Calculated properties

* stack of MoSe2, WSe2 and WSe2 (bottom to top) in AbA BcB AbA stacking, sites lettered from the bottom, anions in capitals, strained to a common lattice: HSE06 on r2SCAN+rVV10 geometries (remark: not checked against measurements) computed energy gap 1.51 eV
* tetragonal ordered Ge₀.₂₅Si₀.₇₅ (No. 115), lithium substitutional on germanium (Li_{Ge}), an ordered alloy, in the growth that favours it most, with chemical potentials relative to the elements of -0.6 eV for Li and 0 eV for Ge: r2SCAN with HSE06 band edges (remark: the defect may not keep this charge in a larger cell; an unsure finite-size correction; not checked against measurements) ΔE_f(q = -3) with the Fermi energy at the VBM 6.90 eV
* bilayer of α-In2Se3 (fourfold side down) on α-In2Se3 (fourfold side up) in AcBbA AbBcA stacking, under a vertical pressure of 8 GPa, sites lettered from the bottom, anions in capitals: optB86b-vdW (remark: not checked against measurements; a layer's own planes slip at some shifts, so it may keep its form only by symmetry; the stacking is a saddle in r2SCAN+rVV10 once the layers' own planes may shear; sensitive to the choice of valence shells) energy (enthalpy) relative to AcBbA BcCaB stacking 648.77 meV per unit cell, van der Waals gap (distance between facing atomic planes) 3.154 Å
* a-SiO₂ (4.1 OH/nm²), band of the bend of CH bonded to two C and Hf (mixed with the C-C stretch of CH bonded to two C and Hf; the 3rd highest in wavenumber of 6 such; 2 modes per cell) at the reacting site after the step O-H* + O-Hf(C5H5)(NMe2)2* → (O)2Hf(C5H5)(NMe2)* + HNMe2 (earlier: HfCp(NMe2)3 binds at O-H and loses NMe2 as HNMe2), 1.5 nm² cell: rev-vdW-DF2 (remark: such values missed their lab check in r2SCAN+rVV10; one small patch, and a learned potential made the glass; the product may have lower forms) mean harmonic wavenumber weighted by IR intensity 1058 1/cm
* bare C54-TiSi₂(001) substrate against an amorphous SiO₂ substrate with 4.1 × 10¹⁴ OH/cm², initial uptake of MoCl5 after the inhibitor bis(dimethylamino)dimethylsilane (100 Pa; a full layer wherever it stays), precursor at 10 Pa: transition-state theory on r2SCAN+rVV10 (no better than guessing on published processes) (remark: this method missed its lab check on sticking probabilities; first steps on ideal surfaces, not a film's selectivity; one patch of a glass that a learned potential made; the slab has a lower form; this approach missed its lab check on selectivity) decimal log of the ratio of uptake rates on TiSi₂(001) and on SiO₂ at 250 °C 6.8
* second intermediate in the aqueous cleavage of the Si-C bond of SiF3-CH3 (a cluster model of a low-k organosilicate) by F⁻, 1 further explicit water, etchant at 1 mol/L, associative path; at this point: adduct: B3LYP-D4/C-PCM silicon–carbon separation along the bond to the leaving group 1.897 Å, Si–O bond distance (new bond) 2.312 Å, bond angle between the newly attached and departing groups 87 deg
* non-crystalline In-Ga oxide of metal composition In:Ga = 3:1, O atom (bonded to 3 In and 1 Ga at 1.87 to 2.51 Å), defect-free, quenched sample 1: LAK on r2SCAN geometries (remark: such values missed their lab check; a learned potential made the glass) ¹⁷O NMR quadrupolar coupling parameter C_Q -3.16 MHz
* amorphous InGaZnO₄ cooled from the melt at 3 K/ps, Ga atom (bonded to 5 O; 3.55 Å from the defect) at interstitial H (charge -1; as a hydroxyl; nearest metals Zn at 2.3 Å, Zn at 2.6 Å, Zn at 2.6 Å, In at 2.7 Å and Zn at 2.9 Å): r2SCAN meta-GGA (remark: not checked against measurements; a learned potential made the glass; metals trap two of the electrons, and in HSE06 such forms are almost never as stable as charge +1; includes a lasting rearrangement of the glass; without the cell's charged background, about 0.2 eV higher per unit of positive charge; with the core hole its sign may differ) initial-state Ga 1s core-level binding energy shift relative to the Ga average in the defect-free film -0.02 eV, change in the atom's initial-state Ga 1s binding energy on introducing the defect 0.10 eV
* otherwise hydrogen-covered silicon (110) surface, reaction SnH4(g) → SnH3* + H* (dissociative adsorption) at two top atoms that surface each other across a trough (bare Si and bare Si), 1.25 nm² cell: r2SCAN+rVV10 (remark: this method missed its lab check on barriers; no saddle was found) reaction barrier referenced to the starting point of the path 0.00 eV
* Ru (0001), bare, reaction SiH3(NiPr2) → SiH2(NiPr2)* + H* (SiH3(NiPr2) = (diisopropylamino)silane) at a full inhibitor layer of (dimethylamino)trimethylsilane (bound by SiMe3(NMe2) → SiC5H14N* + ½ H2; 1.9 per nm²), 1.57 nm² cell: r2SCAN+rVV10 (remark: not checked against measurements; other bonds change too; the inhibitors move aside, over an unknown barrier) energy of the transition state with respect to the separated reactants -2.66 eV, adsorbed-product state energy with respect to the isolated reactants -2.83 eV
* 2H-WS2 (P63/mmc), Hf on W's site, in the growth that favours it most, with chemical potentials relative to the elements of -2.67 eV for Hf and 0 eV for W: r2SCAN+rVV10 with HSE06 band edges (remark: the defect may not keep this charge in a larger cell; not checked against measurements) ΔE_f(q = +1) with the Fermi energy at the VBM 2.38 eV
* Ga dangling bond (backed by three N) with added H near the interface of SiO2 on GaN(1-100), 0.6 Å into the GaN from interface 1: HSE06 hybrid DFT (remark: one site in one model; a lower structure may be missing; the passivant doesn't stay bonded at the defect; the defect moves or rebonds away from this site; this method missed its lab check) +2/0 trap level above the GaN valence band edge 1.82 eV
* the gas-phase dissociative ionization e⁻ + TiCl3(NCO) → TiCl2(NCO) + Cl⁺ + 2 e⁻: B2GP-PLYP-D3(BJ)//ωB97X-D3(BJ) (remark: not checked against measurements) thermochemical threshold at 0 K 16.94 eV
* Al adatom on Al/Cu-terminated θ-CuAl2(101), top atoms shifted to the lowest form found in the cut's own cell: DFT (PBEsol) (remark: not checked against measurements; this form of the face wouldn't be stable in equilibrium) E_f^eff at 300 °C (relative to stoichiometric bulk) 0.59 eV
* polar orthorhombic (Pca21) HfO2 with Ti on 3.12% of the cation sites, stress-free, one quasi-random Hf31TiO64 cell, lowest unconstrained path found for polarization reversal in 32 formula units: HSE06 on r2SCAN+rVV10 geometries computed energy gap (at the transition state) 4.67 eV
* orthorhombic PtSi (No. 62), single Si self-diffusion hop by the vacancy mechanism, 2.86 Å jump with fractional vector -0.36, -0.5, -0.17: r2SCAN + a wind-force scattering model (remark: this method missed its lab check; the crystal distorts easily, so it may depend on the cell; its sign is often wrong in transition metals) wind effective charge–resistivity product K for current along the hop direction (negative if the atom is pushed with the electrons) -71 μΩ-cm
* zinc-doped Hf₀.₅Zr₀.₅O₂ in the polar Pca2_1 phase, Zn on 3.12% of cation sites with compensating V_O on 1.56% of O sites, (001) film at +2% biaxial strain, one quasi-random Zr16Hf15ZnO63 cell, single domain, axis 1 the long one and 3 along the polarization as counted from fluorite: r2SCAN+rVV10 frozen-ion piezoelectric stress coefficient e33 0.56 C m⁻², e33, ionic part -2.51 C m⁻², clamped-ion elastic modulus C33 413 GPa
* wurtzite GaN, vacancy–hydrogen complex (V_{N}–Hᵢ), in its lowest form at each charge: r2SCAN meta-GGA (remark: not checked against measurements) lowest eigenvalue of the elastic dipole tensor in charge state 0 (positive for lattice expansion) -3.3 eV, intermediate eigenvalue of the elastic dipole tensor in charge state 0 (positive for lattice expansion) 0.1 eV, largest principal value of the elastic dipole tensor in charge state 0 (positive for lattice expansion) 9.8 eV
* Ru(chd)(CO)2 adsorbed on Ru/Si-terminated CsCl-type RuSi(110), chd: 1,3-cyclohexadiene: rev-vdW-DF2 smallest bond length between Ru of the adsorbate and Si of the surface 2.40 Å, shortest bond from adsorbate Ru to surface Ru 2.81 Å, smallest bond length between C of the adsorbate and Ru of the surface 2.10 Å, max. Ru-C bond length (adsorbate) 2.26 Å, longest C–C bond in the adsorbed species 1.53 Å, d(C–O) in the adsorbate 1.18 Å
* gas-phase dissociative electron attachment e⁻ + GeMeI2 → GeI2⁻ + CH3: ωB97M-V//ωB97X-D3(BJ) (remark: not checked against measurements) thermochemical threshold at 0 K -0.48 eV
* amorphous In-Ga-Zn-O (In:Ga:Zn = 5:1:3), O atom (bonded to 1 In and 2 Ga; 2.95 Å from the defect) at an O vacancy holding one H (charge -1; as H on metal; the missing O was bonded to 2 In, 1 Ga and 1 Zn; nearest metals Ga at 2.0 Å, In at 2.2 Å, In at 2.2 Å, Zn at 2.3 Å and In at 3.4 Å): HSE06 on r2SCAN geometries (remark: such values missed their lab check; a learned potential made the glass; it may ionize in a larger cell; metals trap two of the electrons, and in HSE06 such forms are almost never as stable as charge +1) ¹⁷O NMR quadrupolar coupling parameter C_Q 5.77 MHz
* gas-phase reaction NbHF4 → NbF4 + H: a collision-limit estimate on CCSD(T)//PBE0-D3(BJ) (remark: not checked against measurements) maximum possible log10 k∞ at 200 °C, k∞ in s⁻¹ -9.1, maximum possible log10 k∞ at 300 °C, k∞ in s⁻¹ -4.6, maximum possible log10 k∞ at 400 °C, k∞ in s⁻¹ -1.4
* N₂H₄* → 2 NH₂* on NH-precovered Ir(111) (3.9 NH/nm²), 1.03 nm² cell: rev-vdW-DF2 (remark: the layer has a lower arrangement that the search missed; the search may have missed a lower arrangement of the layer) N–N distance at the transition state (breaking bond) 1.80 Å, imaginary frequency of the transition state (magnitude, rigid slab) 401 1/cm, q_ads(TS), net Bader charge 0.03 e, ZPE difference between transition state and initial state -0.08 eV
* OH-covered am-Al₂O₃ in a rearranged geometry, with 1.8 × 10¹⁴ OH/cm² replaced by Br, 1.11 nm² cell: r2SCAN+rVV10 (remark: a rebuilt layer, which a real surface needn't reach; one patch of a glass that a learned potential made) mean net atomic charge (Bader) before modification, surface Al that gains 1 added Br neighbours 2.58 e, final-state mean Bader charge of surface aluminum bonded to 1 added Br 2.55 e, initial mean bond distance to back-bonded O neighbours, intact bonds, for surface Al that takes up 1 added Br 1.795 Å, avg. Al-O back bond length, modified surface, intact bonds, surface Al with 1 added Br 1.848 Å
* amorphous MoO3 with 4.1 OH per nm² (a model of molybdenum's native oxide), reaction O-H* + Ru(tmm)(CO)3 → O-Ru(CO)3(tmm·H)* (Ru(tmm)(CO)3 = tricarbonyl(trimethylenemethane)ruthenium), 1.46 nm² cell: rev-vdW-DF2//r2SCAN+rVV10 (remark: not checked against measurements; one patch of a glass that a learned potential made) adsorbed-product state energy with respect to the isolated reactants -1.12 eV
* amorphous In-Zn oxide (In:Zn = 1:1), Zn atom (bonded to 4 O at 1.97 to 2.02 Å), defect-free, quenched sample 4: r2SCAN with semicore states (remark: such values missed their lab check; a learned potential made the glass) ⁶⁷Zn quadrupole coupling C_Q (eQV_zz/h) 33.0 MHz
* TiN(100) (clean surface), reaction [C2H5O]* + Mo(NtBu)2(NMe2)2 → NMe2* + [C2H5O]Mo(NtBu)2(NMe2) (Mo(NtBu)2(NMe2)2 = bis(tert-butylimido)bis(dimethylamido)molybdenum) at a full inhibitor layer of ethanol (bound by EtOH → C2H5O* + ½ H2; 6.7 per nm²), less one molecule per cell,, 1.78 nm² cell: r2SCAN+rVV10 (remark: not checked against measurements) adsorbed-product state energy with respect to the isolated reactants -0.32 eV, reaction energy to the fully separated products, referenced to the separated reactants 0.43 eV
* cubic Dy₂O₃, carbon substitutional on oxygen (C_{O}): DD-RSH-CAM (remark: a charge may not be stable) emission FWHM at 300 K for hole capture in charge state +3 0.95 eV
* pristine m-HfO₂(-111), ordered monolayer of the phosphonic acid C12H11O3P (R-PO(OH)2 → RPO3H* + H*, R = biphenyl-4-yl, H* on a surface anion), 2.29 molecules per nm², 1 per cell: BEEF-vdW on rev-vdW-DF2 geometries (remark: not checked against measurements) grafting energy per molecule from the vapour onto the ungrafted surface (favourable when negative) -3.41 eV
* structural model 3 of SiO₂ on (001)-oriented Si, Si atom (bonded to 1 F at 1.59 Å, 1 O at 1.62 Å and 2 Si at 2.33 to 2.36 Å; bonded to the added F; 0.8 Å into the Si from the interface) at a Si dangling bond (backed by two Si and one O) with added F (charge 0; 0.2 Å into the Si from the interface) in a stack: PBEsol ΔSCF on HSE06 geometries (remark: atoms' shifts narrowly missed their lab check; one small model of the interface; the frozen core made Si's shifts 12% too large in test molecules) E_B(Si 2p, with defect) − E_B(Si 2p, same atom without defect) 0.95 eV, initial-state contribution to the Si 2p core-level shift relative to the same atom without the defect 0.81 eV, final-state (screening) contribution to the Si 2p binding energy shift relative to the same atom in the defect-free structure 0.14 eV
* gas-phase reaction AlI3 + H2O → AlI2(OH) + HI: r2SCAN-D4//PBE0-D3(BJ) (remark: not checked against measurements) ΔrH(298 K) 5.9 kJ mol⁻¹
* Ta(C₂H₅)Br₄* dissociation to TaBr₄* + C₂H₅* on Al₃Ta(110)-Al: harmonic transition-state theory on RPBE//rev-vdW-DF2 (remark: the barrier may be too low, as DFT didn't follow the whole path) base-10 logarithm of the forward reaction rate constant in s⁻¹ at 200 °C 9.6, base-10 logarithm of the forward reaction rate constant in s⁻¹ at 300 °C 10.2, base-10 logarithm of the forward reaction rate constant in s⁻¹ at 400 °C 10.6, log10 of the site-normalized backward rate constant in s⁻¹ at unit coverages, 300 °C -0.5